compound & space group & system & method & remark & result & measured \\
\hline
Mg$_{3}$Tl$_{2}$Ga$_{3}$ & C2/m & - & vdW-DF2 & - & density of states within about 0.4 eV of the Fermi level 0.390 states/eV per atom & - \\
Mg$_{2}$C$_{3}$ & C2/m & - & N12 & - & energy of formation 0.29 eV/atom & Mg2C3 (Pnnm): formation enthalpy = 0.165 eV/atom (298 K) \\
YNi4Sb2 & P42/mnm & - & PBEsol & - & density of states within about 0.4 eV of the Fermi level 0.761 states/eV per atom & - \\
Sc$_{3}$CoAl$_{3}$Sn$_{2}$ & P31m & neutral Al vacancy ($\mathrm{V_{Al}}$), 27-atom cell, from the pure elements & HSE06 & doubtful: it includes the strain energy of another functional's geometry & defect formation energy 2.09 eV & - \\
(11$\bar{2}$0) AuCu$_{5}$Sn$_{6}$ surface & R$\bar{3}$ & 3.6 Å film & vdW-DF-cx & - & work function 4.21 eV & - \\
WC-type MoC & - & substitutional Na on the Mo site ($\mathrm{Na_{Mo}}$), 1 in 18 & PBEsol & - & density of states within about 0.4 eV of the Fermi level 0.320 states/eV per atom & - \\
Cu5Sn & Cmmm & (100) surface, 5.7 Å film & HSE03 & - & density of states within about 0.2 eV of the Fermi level 0.299 states/eV per atom & - \\
TaRh$_{3}$ & - & (0001) thin film, about 11 Å thick & HSE06 & - & density of states within about 0.2 eV of the Fermi level 0.696 states/eV per atom & - \\
Zn$_{2}$As$_{2}$O$_{7}$ & P$\bar{1}$ & - & LDA & doubtful: it includes the strain energy of another functional's geometry & energy of formation -1.53 eV/atom & - \\
CaPd2GaGe & P4/nmm & (100) surface, 4.2 Å film & r2SCAN & - & surface energy 1.02 J/m2 & - \\
SnZnSeTe & - & neutral Zn vacancy in a sheet, 36-atom cell, from the pure elements & r2SCAN+SOC & doubtful: it includes the strain energy of another functional's geometry & defect formation energy 1.80 eV & - \\
RuCu$_{2}$Al$_{3}$ & P4/mmm & neutral Al vacancy ($\mathrm{V_{Al}}$) (8-fold site), 24-atom cell & r2SCAN & - & mean outward shift of the defect site's first shell of neighbours -0.111 Å; largest shift of a host atom 0.112 Å & - \\
(111) Ba$_{2}$OsH$_{6}$ surface & Fm$\bar{3}$m & 18.4 Å film & r2SCAN & - & electron affinity 0.62 eV & - \\
(001) alpha-Ta surface & - & 11.5 Å film & HSEsol & - & density of states within about 0.2 eV of the Fermi level 0.731 states/eV per atom & - \\
(100) Sr$_{2}$Pt$_{2}$In surface & C2/c & 14.9 Å film & PBEsol & - & calculated band gap 0.00 eV & - \\
AgGaTe2 & I-42d & Re substituting for Ga, 1 in 8 & r2SCAN & - & lattice constant a 6.341 Å; lattice constant c 12.16 Å; mean distance from the doped site to its 4 nearest neighbours 2.565 Å; change in volume per atom -0.325 % & - \\
Ca2AgAl7 & P4mm & neutral Al vacancy (site 3 of 5), 40-atom cell, from the pure elements & MACE-MPA-0 (machine-learned potential) & - & defect formation energy 0.76 eV & - \\
Na$_{2}$PtTe$_{2}$ & Cmc2$_{1}$ & substitutional P on the Te site ($\mathrm{P_{Te}}$) (5-fold site), 1 in 12 & HSE06 & doubtful: it includes the strain energy of another functional's geometry & substitution energy 1.30 eV & - \\
(100) zircon-type LuVO$_{4}$ surface & - & 3.5 Å film & HSE06 & - & ionization energy 8.10 eV & - \\
NaLiO$_{2}$ & Cmmm & - & HSE06 & - & calculated band gap 4.40 eV & - \\
Ba$_{4}$Au$_{3}$Al & Pmm2 & neutral Ba vacancy ($\mathrm{V_{Ba}}$) (site 4 of 4), 32-atom cell, from the pure elements & MACE-MPA-0 (machine-learned potential) & - & defect formation energy 1.57 eV & - \\
(110) BaSiF$_{6}$ surface & Fm$\bar{3}$m & 6.0 Å film & HSE12+SOC & - & ionization energy 9.94 eV & - \\
Nb$_{3}$Te$_{4}$ & P6$_{3}$/m & substitutional Mo on the Nb site ($\mathrm{Mo_{Nb}}$), 1 in 12 & HISS & - & density of states within about 0.4 eV of the Fermi level 0.183 states/eV per atom & - \\
(110) Ir$_{4}$Co$_{5}$ surface & I4/mmm & 11.0 Å film & optPBE-vdW & - & work function 5.23 eV & - \\